* monoclinic N8Si3Ti3 (Pm): HSEsol calculated smallest direct gap 3.144 eV
* monoclinic Se3TeTiZr (P21/m): rev-vdW-DF2 formation energy -1.11 eV/atom